Compound	Space group	Case	Theory	Remark	Result
3R-molybdenum(IV) sulfide	R3m, #160	Sb(Mo) center, with the pure elements as reservoirs	r2SCAN+rVV10 with HSE06 band edges	not checked against measurements	formation energy ΔEf with the Fermi level at the center of the bandgap 5.36 eV; ground-state defect charge for EF − EV = Eg/2 -1 e
low quartz (silicon(IV) oxide)	-	palladium diffusing interstitially, path: the lowest for long-range travel along one line, charge +1	r2SCAN	a rival form or path lies close; not checked against measurements	volume of migration, defined as +∂Em/∂p 5.5 Å^3
an isolated pair of neutral He and Ca atoms	-	lowest electronic state found, spin-unrestricted	scalar-relativistic r2SCAN	-	Nα − Nβ at R = 2 Å 0.00; Nα − Nβ at R = 2.2 Å 0.00; Nα − Nβ at R = 2.4 Å 0.00; Nα − Nβ at R = 2.6 Å 0.00; Nα − Nβ at R = 2.8 Å 0.00; Nα − Nβ at R = 3 Å 0.00
rutile germanium oxide	-	Cu(Ge) center, in its lowest form at each charge	DD-r2SCAN	not checked against measurements	defect relaxation volume for q = 0 3.1 Å^3